Computed values

Compound & Symmetry & Case & Theory & Remark & Energy of substitution [eV] \\
\hline
Au5Sn & R32 & Ir substituting for Au (next to 10 Au and 2 Sn), 1 in 20 & SevenNet-l3i5 (machine-learned potential) & doubtful: it relaxed to a cell whose proportions differ from the given one's by over 8% & 0.90 \\
SrZn$_{2}$Al$_{6}$ & P4/mmm, No. 123 & Ca$_{Sr}$ defect, 1 in 4 & GGA-PBEsol & - & -0.12 \\
Y2Ni4ZnGe3 & C222 & Cu substituting for Ni (site 2 of 3), 1 in 12 & HSE06 & - & 0.37 \\
Mg$_{2}$Hg$_{2}$ZnS$_{5}$ & Cm, No. 8 & Te$_{S}$ defect (next to 2 Hg, 1 Mg and 1 Zn), 1 in 15 & r²SCAN & - & 0.82 \\
Fe$_{5}$Si$_{3}$ & P6$_{3}$/mcm, No. 193 & Pt$_{Fe}$ defect (15-fold site), 1 in 20 & LDA & doubtful: it includes the strain energy of another functional's geometry & -0.20 \\
A15 Ta$_{3}$Au & - & Zn$_{Au}$ defect, 1 in 8 & vdW-DF3-opt2 & doubtful: it includes the strain energy of another functional's geometry & 0.16 \\
Sr$_{5}$Sn$_{3}$ & Fmmm, No. 69 & Si$_{Sn}$ defect (8-fold site), 1 in 12 & r²SCAN & - & 1.29 \\
double perovskite Sr2AlTaO6 & Fm-3m & Au substituting for Ta, 1 in 4 & r2SCAN+rVV10 & - & 12.47 \\
Ba2CaAl2P4 & P-1 & Sc substituting for Ca, 1 in 4 & r2SCAN+SOC & - & 0.22 \\
Cu$_{3}$VS$_{3}$Se & R3m, No. 160 & Sb$_{S}$ defect, 1 in 12 & PET-OMat-S (machine-learned potential) & - & 2.08 \\
cubic WSnO$_{4}$ & - & In$_{Sn}$ defect, 1 in 4 & GGA-PBEsol & - & 1.03 \\
SrPt$_{2}$CuGa & I$\bar{4}$m2, No. 119 & Ag$_{Cu}$ defect, 1 in 5 & BEEF-vdW & doubtful: it includes the strain energy of another functional's geometry & 0.32 \\